{"formula": "SnZn3Se3Te", "sg": "R3m", "xc": "PET-MAD-S 1.6 (machine-learned potential)", "volume [Å³ per atom]": 27.4}
{"formula": "Fe8Co3Ni", "sg": "C2/m", "xc": "r2SCAN meta-GGA", "magnetic moment [μB per atom]": 2.43}
{"formula": "Al2PAs", "sg": "P2_1/m", "xc": "sX-LDA", "calculated smallest direct gap [eV]": 0.712}
{"formula": "NiSiO3", "sg": "R-3", "case": "-0.75% strain applied along the [0001] axis", "xc": "DFT (PBEsol)", "remark": "without LO-TO splitting", "highest zone-center phonon [cm⁻¹]": 757}
{"formula": "CaY2TiO6", "sg": "R3", "xc": "r2SCAN meta-GGA", "remark": "without LO-TO splitting", "highest zone-center phonon [cm⁻¹]": 649}
{"formula": "RbBC", "sg": "P6_3/mmc", "xc": "DFT-LDA", "elastic constant C33 [GPa]": 248.5, "elastic constant C44 [GPa]": 49.11, "Poisson's ratio (Hill average)": 0.200, "longitudinal speed of sound in a polycrystal [km/s]": 7.284, "transverse speed of sound in a polycrystal [km/s]": 4.459, "elastic Debye temperature [K]": 635.3}
{"formula": "YAlN2", "sg": "P3m1", "xc": "DD-RSH-CAM", "calculated band gap [eV]": 3.11}
{"formula": "In3AlS6", "sg": "Cm", "case": "+3.6% shear strain between [100] and [010]", "xc": "DFT-LDA", "remark": "doubtful: the cells may differ in a second way, such as a distortion that only some of them made, so their differences needn't come from the stated change", "calculated band gap [eV]": 0.61}
{"formula": "CsGaSe2", "sg": "C2/c", "xc": "DFT (PBEsol)", "static dielectric constant": 9.3}
{"formula": "MgCd4Se5", "sg": "R3m", "case": "(0001) biaxial strain, ε = +1.2%", "xc": "PET-OMAD-S (machine-learned potential)", "energy relative to the unstrained cell [meV/atom]": 2.054, "mean in-plane stress, positive in tension [GPa]": 0.966}
{"formula": "Rh5Cu", "sg": "P4/mmm", "case": "at p = 8 GPa", "xc": "DFT (PBEsol)", "volume [Å³ per atom]": 12.8}
{"formula": "LaRu2Si2N", "sg": "I4/mmm", "xc": "r2SCAN-L", "density of states within about 0.2 eV of the Fermi level [states/eV per atom]": 0.270}
{"formula": "CdY2Ag", "sg": "P4/mmm", "case": "(001) biaxial strain, ε = -2.4%", "xc": "mBEEF", "density of states within about 0.2 eV of the Fermi level [states/eV per atom]": 0.681, "mean Fermi velocity [10⁵ m/s]": 4.154, "energy relative to the unstrained cell [meV/atom]": 6.819, "mean in-plane stress, positive in tension [GPa]": -1.739}
{"formula": "MgZr6Al", "sg": "P4/mmm", "xc": "r2SCAN meta-GGA", "formation energy [eV per atom]": -0.15}
{"formula": "Ni2AlSi2", "sg": "P-3m1", "xc": "DFT (PBEsol)", "calculated band gap [eV]": 0.00}
{"formula": "Nb4Si3GeSe4", "sg": "I-42m", "xc": "r2SCAN+D3(BJ)", "density of states within about 0.4 eV of the Fermi level [states/eV per atom]": 0.410, "highest zone-centre vibration of the computed cell [cm⁻¹]": 485.9}
{"formula": "Ba2Nb2O7", "sg": "C2/m", "case": "at p = 12 GPa", "xc": "HSE06 hybrid DFT", "remark": "without LO-TO splitting", "highest zone-center phonon [cm⁻¹]": 888}
{"formula": "IrPtRu2Ni4Si4", "sg": "I4mm", "xc": "r2SCAN meta-GGA", "spin polarisation near the Fermi level [%]": -27.88, "largest spin moment on one atom [μB]": 0.824}
{"formula": "Ga3AlP2Sb2", "sg": "P3m1", "case": "-1% strain applied along the [11-20] axis", "xc": "PET-OMat-S (machine-learned potential)", "remark": "without LO-TO splitting", "highest zone-center phonon [cm⁻¹]": 400}
{"formula": "TaNb2TiN4", "sg": "P3m1", "xc": "PET-MAD-S 1.6 (machine-learned potential)", "formation energy [eV per atom]": -1.49}
{"formula": "HfV2N", "sg": "P4/nmm", "case": "in the HfTa2N lattice", "xc": "r2SCAN meta-GGA", "remark": "doubtful", "density of states within about 0.2 eV of the Fermi level [states/eV per atom]": 0.542, "spin polarisation near the Fermi level [%]": -4.16}
{"formula": "NaAg3SiSe4", "sg": "P-43m", "xc": "r2SCAN meta-GGA", "density [g/cm³]": 4.245, "mean distance to the nearest neighbour [Å]": 2.543, "lattice constant a [Å]": 6.464, "mean distance from the Si site to its 4 nearest neighbours [Å]": 2.314}
{"formula": "MnSn", "sg": "P2_13", "xc": "PET-OMat-S (machine-learned potential)", "remark": "without LO-TO splitting", "highest zone-center phonon [cm⁻¹]": 214}
{"formula": "Ta4ON", "sg": "I-4m2", "xc": "r2SCAN+rVV10", "density of states within about 0.2 eV of the Fermi level [states/eV per atom]": 0.394}
{"formula": "La2Pt2Hg", "sg": "Immm", "xc": "HSE06 hybrid DFT", "formation energy [eV per atom]": -1.06}
{"formula": "spinel Ge3N4", "xc": "r2SCAN meta-GGA", "calculated band gap [eV]": 2.68}
{"formula": "ScInN2", "sg": "C2/m", "xc": "MACE-MPA-0 (machine-learned potential)", "formation energy [eV per atom]": -0.82}
{"formula": "SrYZn2Ga2", "sg": "P-3m1", "xc": "DFT (PBEsol)", "bulk modulus [GPa]": 57}
{"formula": "CdHgZnS3", "sg": "P3m1", "xc": "r2SCAN meta-GGA", "density [g/cm³]": 5.577, "mean distance to the nearest neighbour [Å]": 2.440, "lattice constant a [Å]": 4.032, "lattice constant c [Å]": 10.03, "mean distance from the S site to its 4 nearest neighbours [Å]": 2.486}
{"formula": "In3AlSb3As", "sg": "Cm", "xc": "DFT-LDA", "volume [Å³ per atom]": 30.7}
{"formula": "TlCdRhCl6", "sg": "P312", "xc": "PET-OMAD-S (machine-learned potential)", "volume [Å³ per atom]": 27.4}
{"formula": "tetragonal Heusler Rh2FeSb", "xc": "DFT (PBEsol)", "volume [Å³ per atom]": 14.5}